1. ScMg₃Cu₄ [P4/mmm, no. 123]: r2SCAN meta-GGA reflectivity (450 nm) 55 %, reflectivity (550 nm) 68 %, reflectivity (633 nm) 72 %, reflectivity (650 nm) 72 %
2. BaZnS2 [Pnma]: r²SCAN+rVV10 energy above the convex hull 64 meV per atom, cohesive energy 4.18 eV atom⁻¹, mass density 4.31 g cm⁻³